Relaxed structures from a DFT study of IrO2 adsorbed on Ir(100)

They can include metastable forms and reference structures, such as a clean host or a free molecule. Learned potentials proposed many of the starting structures, and made any amorphous part.

A slab (Ir81O2), relaxed in rev-vdW-DF2 with the first 48 atoms held:
83
Lattice="10.9144 0 0 0 10.9144 0 0 0 25" pbc="T T F"
Ir 0 0 6
Ir 2.729 0 6
Ir 5.457 0 6
Ir 8.186 0 6
Ir 0 2.729 6
Ir 2.729 2.729 6
Ir 5.457 2.729 6
Ir 8.186 2.729 6
Ir 0 5.457 6
Ir 2.729 5.457 6
Ir 5.457 5.457 6
Ir 8.186 5.457 6
Ir 0 8.186 6
Ir 2.729 8.186 6
Ir 5.457 8.186 6
Ir 8.186 8.186 6
Ir 1.364 1.364 7.929
Ir 4.093 1.364 7.929
Ir 6.822 1.364 7.929
Ir 9.55 1.364 7.929
Ir 1.364 4.093 7.929
Ir 4.093 4.093 7.929
Ir 6.822 4.093 7.929
Ir 9.55 4.093 7.929
Ir 1.364 6.822 7.929
Ir 4.093 6.822 7.929
Ir 6.822 6.822 7.929
Ir 9.55 6.822 7.929
Ir 1.364 9.55 7.929
Ir 4.093 9.55 7.929
Ir 6.822 9.55 7.929
Ir 9.55 9.55 7.929
Ir 0 0 9.859
Ir 2.729 0 9.859
Ir 5.457 0 9.859
Ir 8.186 0 9.859
Ir 0 2.729 9.859
Ir 2.729 2.729 9.859
Ir 5.457 2.729 9.859
Ir 8.186 2.729 9.859
Ir 0 5.457 9.859
Ir 2.729 5.457 9.859
Ir 5.457 5.457 9.859
Ir 8.186 5.457 9.859
Ir 0 8.186 9.859
Ir 2.729 8.186 9.859
Ir 5.457 8.186 9.859
Ir 8.186 8.186 9.859
Ir 9.535 1.349 11.819
Ir 1.358 1.37 11.8
Ir 4.1 1.357 11.819
Ir 6.804 1.352 11.842
Ir 1.364 4.093 11.804
Ir 4.087 4.1 11.8
Ir 6.822 4.093 11.802
Ir 9.556 4.086 11.8
Ir 1.371 6.816 11.8
Ir 4.108 6.837 11.819
Ir 6.839 6.834 11.842
Ir 9.543 6.829 11.819
Ir 9.537 9.533 11.842
Ir 1.364 9.55 11.802
Ir 4.106 9.567 11.842
Ir 6.822 9.55 11.836
Ir 0 0.003 13.628
Ir 2.674 0.013 13.626
Ir 2.714 2.743 13.631
Ir 8.189 2.729 13.628
Ir 10.913 2.727 13.633
Ir 5.444 2.783 13.626
Ir 0.015 5.443 13.631
Ir 8.199 5.403 13.626
Ir 2.73 5.458 13.633
Ir 5.454 5.457 13.628
Ir 0.055 8.173 13.626
Ir 2.728 8.183 13.628
Ir 8.21 0.024 13.701
Ir 5.433 8.161 13.701
Ir 5.319 0.139 13.813
Ir 8.324 8.047 13.813
Ir 6.821 9.55 15.408
O 8.118 8.253 15.751
O 5.525 10.847 15.751

A slab (Ir81O2), relaxed in rev-vdW-DF2 with the first 48 atoms held:
83
Lattice="10.9144 0 0 0 10.9144 0 0 0 25" pbc="T T F"
Ir 0 0 6
Ir 2.729 0 6
Ir 5.457 0 6
Ir 8.186 0 6
Ir 0 2.729 6
Ir 2.729 2.729 6
Ir 5.457 2.729 6
Ir 8.186 2.729 6
Ir 0 5.457 6
Ir 2.729 5.457 6
Ir 5.457 5.457 6
Ir 8.186 5.457 6
Ir 0 8.186 6
Ir 2.729 8.186 6
Ir 5.457 8.186 6
Ir 8.186 8.186 6
Ir 1.364 1.364 7.929
Ir 4.093 1.364 7.929
Ir 6.822 1.364 7.929
Ir 9.55 1.364 7.929
Ir 1.364 4.093 7.929
Ir 4.093 4.093 7.929
Ir 6.822 4.093 7.929
Ir 9.55 4.093 7.929
Ir 1.364 6.822 7.929
Ir 4.093 6.822 7.929
Ir 6.822 6.822 7.929
Ir 9.55 6.822 7.929
Ir 1.364 9.55 7.929
Ir 4.093 9.55 7.929
Ir 6.822 9.55 7.929
Ir 9.55 9.55 7.929
Ir 0 0 9.859
Ir 2.729 0 9.859
Ir 5.457 0 9.859
Ir 8.186 0 9.859
Ir 0 2.729 9.859
Ir 2.729 2.729 9.859
Ir 5.457 2.729 9.859
Ir 8.186 2.729 9.859
Ir 0 5.457 9.859
Ir 2.729 5.457 9.859
Ir 5.457 5.457 9.859
Ir 8.186 5.457 9.859
Ir 0 8.186 9.859
Ir 2.729 8.186 9.859
Ir 5.457 8.186 9.859
Ir 8.186 8.186 9.859
Ir 1.364 1.365 11.802
Ir 4.095 1.378 11.813
Ir 6.822 1.362 11.802
Ir 9.548 1.378 11.813
Ir 1.364 4.098 11.815
Ir 4.102 4.1 11.832
Ir 6.822 4.098 11.826
Ir 9.54 4.1 11.832
Ir 1.364 6.825 11.815
Ir 4.104 6.813 11.827
Ir 6.822 6.828 11.834
Ir 9.539 6.813 11.826
Ir 1.364 9.55 11.81
Ir 4.084 9.556 11.8
Ir 6.822 9.553 11.805
Ir 9.559 9.556 11.8
Ir 0.005 0.002 13.632
Ir 2.724 0.002 13.632
Ir 5.451 -0.001 13.623
Ir 8.192 -0.001 13.623
Ir 0.015 2.72 13.637
Ir 2.714 2.72 13.637
Ir 0.008 5.462 13.635
Ir 2.721 5.462 13.635
Ir 0.005 8.196 13.635
Ir 2.723 8.196 13.635
Ir 5.443 8.236 13.626
Ir 8.2 8.236 13.626
Ir 5.433 2.676 13.678
Ir 8.21 2.676 13.679
Ir 5.378 5.508 13.798
Ir 8.264 5.508 13.799
O 6.821 5.838 15.202
Ir 6.821 3.897 15.483
O 6.82 2.938 16.903
